With r2SCAN, we obtain for Lu2MgO4 (space group Fd-3m) a mass per unit volume of 7.70 g cm⁻³ and an atomisation energy per atom of 6.58 eV per atom. Calculations on Li2PdO3 (space group C2/m) with r2SCAN+rVV10 yield a mass per unit volume of 5.24 g cm⁻³, a formation energy with respect to competing phases of -90 meV per atom and an atomisation energy per atom of 4.19 eV per atom. Calculations on SrCdClF3 (space group P4/nmm) with r2SCAN yield a mass per unit volume of 5.00 g cm⁻³, a formation energy with respect to competing phases of 61 meV per atom and an atomisation energy per atom of 4.16 eV per atom. With r2SCAN+rVV10, we obtain for KIrPtSb2 (space group I-4m2) a mass per unit volume of 8.98 g cm⁻³, an atomisation energy per atom of 4.40 eV per atom and a density of states at the Fermi level of 0.50 per eV per atom. With r2SCAN, we obtain for Ca2La2Ni6H (space group Cm) (no spin) a mass per unit volume of 6.34 g cm⁻³, an atomisation energy per atom of 4.07 eV per atom and a density of states at the Fermi level of 0.659 per eV per atom. Calculations on CsOs2B2 (space group I4/mmm) with r2SCAN+rVV10 yield a mass per unit volume of 8.64 g cm⁻³, a formation energy with respect to competing phases of 282 meV per atom, an atomisation energy per atom of 6.04 eV per atom and a density of states at the Fermi level of 0.46 per eV per atom. Calculations on Er2Ru2Pb (space group Cmmm) with r2SCAN yield a mass per unit volume of 10.93 g cm⁻³, a formation energy with respect to competing phases of 68 meV per atom and a density of states at the Fermi level of 0.57 per eV per atom. With r2SCAN+rVV10, we obtain for TlAgI2 (space group I4/mcm) a mass per unit volume of 7.14 g cm⁻³, a formation energy with respect to competing phases of -2 meV per atom and an atomisation energy per atom of 2.62 eV per atom. With r2SCAN, we obtain for Sc2Zr3IrPt2 (space group Ama2) a mass per unit volume of 10.04 g cm⁻³, a formation energy with respect to competing phases of 51 meV per atom, an atomisation energy per atom of 6.39 eV per atom and a density of states at the Fermi level of 0.84 per eV per atom. Calculations on Sc2CO (space group I41/amd) with r2SCAN yield a mass per unit volume of 4.12 g cm⁻³, a formation energy with respect to competing phases of -165 meV per atom, an atomisation energy per atom of 6.77 eV per atom and a density of states at the Fermi level of 0.03 per eV per atom. Calculations on Rb2Cu9S6 (space group P-3m1) with r2SCAN yield a mass per unit volume of 3.67 g cm⁻³, a formation energy with respect to competing phases of 73 meV per atom, an atomisation energy per atom of 3.63 eV per atom and a density of states at the Fermi level of 0.33 per eV per atom. With r2SCAN, we obtain for KPb2F5 (space group Imm2) a mass per unit volume of 5.74 g cm⁻³, a formation energy with respect to competing phases of 24 meV per atom and an atomisation energy per atom of 3.97 eV per atom. With r2SCAN, we obtain for MgTiIr2Sb2 (space group I-42d) a mass per unit volume of 9.82 g cm⁻³, a formation energy with respect to competing phases of 37 meV per atom, an atomisation energy per atom of 4.97 eV per atom and a density of states at the Fermi level of 0.48 per eV per atom. Calculations on NdCdSn (space group Pnma) with r2SCAN yield a mass per unit volume of 7.80 g cm⁻³, a formation energy with respect to competing phases of 38 meV per atom and a density of states at the Fermi level of 0.58 per eV per atom. With r2SCAN, we obtain for Zr4Cu7Al4 (space group P-43m) a mass per unit volume of 6.54 g cm⁻³, an atomisation energy per atom of 4.68 eV per atom and a density of states at the Fermi level of 0.344 per eV per atom. With r2SCAN, we obtain for RbNaTiO3 (space group Cmcm) a mass per unit volume of 3.80 g cm⁻³, a formation energy with respect to competing phases of -23 meV per atom and an atomisation energy per atom of 5.17 eV per atom. With r2SCAN+rVV10, we obtain for Hf2TcPd (space group Fm-3m) a mass per unit volume of 13.42 g cm⁻³, an atomisation energy per atom of 6.75 eV per atom and a density of states at the Fermi level of 0.70 per eV per atom. Calculations on CsCl-type CoBe with r2SCAN yield a mass per unit volume of 6.62 g cm⁻³, a formation energy with respect to competing phases of 4 meV per atom, an atomisation energy per atom of 4.44 eV per atom and a density of states at the Fermi level of 0.85 per eV per atom. When it is measured, the density is 6.307 g/cm³ (X-ray density). Calculations on TiTa4C5 (space group I4/m) with r2SCAN yield a mass per unit volume of 12.64 g cm⁻³, a formation energy with respect to competing phases of -2 meV per atom, an atomisation energy per atom of 8.25 eV per atom and a density of states at the Fermi level of 0.30 per eV per atom. Calculations on cubic antiperovskite Sr3AsN with r2SCAN+rVV10 yield a mass per unit volume of 4.49 g cm⁻³, a formation energy with respect to competing phases of 27 meV per atom and an atomisation energy per atom of 3.85 eV per atom. With r2SCAN, we obtain for AcNiBC (space group P4/nmm) a mass per unit volume of 8.48 g cm⁻³, a formation energy with respect to competing phases of 130 meV per atom, an atomisation energy per atom of 5.74 eV per atom and a density of states at the Fermi level of 0.30 per eV per atom. Calculations on ilmenite sodium niobium oxide with r2SCAN yield a mass per unit volume of 4.25 g cm⁻³, a formation energy with respect to competing phases of -49 meV per atom and an atomisation energy per atom of 5.95 eV per atom. When NaNbO3 (orthorhombic, Pbcm) is measured, the density is 4.55 g/cm³. With r2SCAN, we obtain for LiCl·H2O (space group Cmcm) a mass per unit volume of 1.81 g cm⁻³, a formation energy with respect to competing phases of -20 meV per atom and an atomisation energy per atom of 3.55 eV per atom. In experiments on LiCl(H2O) (tetragonal), the density is 1.73 g/cm³. With r2SCAN+rVV10, we obtain for PbSi2O5 (space group Pmn21) a mass per unit volume of 4.99 g cm⁻³, a formation energy with respect to competing phases of 46 meV per atom and an atomisation energy per atom of 5.98 eV per atom.